The (001) surface of LiGdO2 (space group Pnma) (7.9 Å film) was studied in PBEsol, where its magnetic moment equals 1.75 Bohr magnetons per atom.
Neutral Ge_{Se} in orthorhombic Cu₂GeSeTe₂ (space group Cmc2₁) (36-atom host supercell, chemical potentials taken from the elemental phases) was studied in r²SCAN+SOC (remark: doubtful: it includes the strain energy of another functional's geometry), where its formation energy equals 0.83 eV.